Simulation summary

At the SCAN level, Bi2TlS4Cl [C2/m] (under 1.5 GPa) shows a calculated direct band gap of 1.580 eV.

At the HSE06 hybrid DFT level, Mo2CrRuN4 (molybdenum chromium ruthenium nitride) [P-3m1] (P-3m1-ordered, unlike-pair fraction 9%) shows a calculated bandgap energy of 0.0 eV.

According to r2SCAN meta-GGA, the V-Pd-Au compound VPd2Au [R-3m] has a density of states within about 0.2 eV of the Fermi energy of 0.863 states/eV per atom and a ⟨vF⟩ of 4.276 10⁵ m/s.

According to HSE06 hybrid DFT, the Rb-K-Zn-Pb compound Rb3KZn2Pb2 [Pm] (biaxially strained by -2.25% in the (001) plane, cell otherwise fixed) has a calculated bandgap energy of 0.7 eV.